Compound & Space group & Case & Method & Distance from P to O (the 2 nearest O among the neighbors of P and of its starting site) [Å] & Stretching force constant between P and O (the 2 nearest O among the neighbors of P and of its starting site) [eV/Å²] & Distance from P to In (the nearest In among the neighbors of P and of its starting site) [Å] & Stretching force constant between P and In (the nearest In among the neighbors of P and of its starting site) [eV/Å²] & Distance from P to In (the 2nd nearest In among the neighbors of P and of its starting site) [Å] & Stretching force constant between P and In (the 2nd nearest In among the neighbors of P and of its starting site) [eV/Å²] \\
\hline
bixbyite indium(III) oxide & Ia-3 & phosphorus at the oxygen position (P_O), relaxed off-site P, interstitial–vacancy-like configuration, defect charge +3 & r²SCAN & 1.63 & 20.3 & 2.46 & 9.4 & 2.78 & 3.6 \\